Simulation summary

| crystal | symmetry | system | functional | result |
|---|---|---|---|---|
| monoclinic FeCo<sub>5</sub> | P2/m | +3.6% shear strain between [010] and [001] | EAM (force field) | strain energy E<sub>s</sub> 1.955 meV/atom; σ<sub>shear</sub> 1.679 GPa |
| tetragonal BaCuRuAs<sub>2</sub> | I-4m2 | +2% uniaxial strain along [001] | SevenNet-0 (machine-learned potential) | strain energy E<sub>s</sub> 0.748 meV/atom; uniaxial stress (tension positive) 0.573 GPa |
| WMoN2 | Imm2 | +2.4% biaxial strain in the (001) plane | PET-OMat-S (machine-learned potential) | strain energy E<sub>s</sub> 22.98 meV/atom; ⟨σ<sub>∥</sub>⟩ (tension positive) 14.55 GPa |
| tetragonal FeCo<sub>2</sub>Ni | P4/mmm | -1% uniaxial strain along [100] | MEAM (force field) | strain energy E<sub>s</sub> 0.620 meV/atom; uniaxial stress (tension positive) -1.760 GPa |
| rhombohedral Mn<sub>3</sub>Co<sub>3</sub>S<sub>8</sub> | R-3m | +2.4% biaxial strain in the (0001) plane | MACE-MPA-0 (machine-learned potential) | strain energy E<sub>s</sub> 8.033 meV/atom; ⟨σ<sub>∥</sub>⟩ (tension positive) 3.376 GPa |
| orthorhombic ordered Si<sub>0.5</sub>Ge<sub>0.5</sub> | Imm2 | -1.5% biaxial strain in the (001) plane | DFT (PBE) | strain energy E<sub>s</sub> 4.759 meV/atom; ⟨σ<sub>∥</sub>⟩ (tension positive) -2.191 GPa |
| zinc-blende ZnS | - | +1.5% uniaxial strain along [111], other dimensions held | DFT (PBEsol) | strain energy E<sub>s</sub> 1.679 meV/atom; uniaxial stress (tension positive) 2.111 GPa |
| trigonal Ti<sub>3</sub>VAl<sub>2</sub>C<sub>2</sub> | P3m1 | +1% biaxial strain in the (0001) plane | r2SCAN meta-GGA | strain energy E<sub>s</sub> 2.577 meV/atom; ⟨σ<sub>∥</sub>⟩ (tension positive) 3.148 GPa |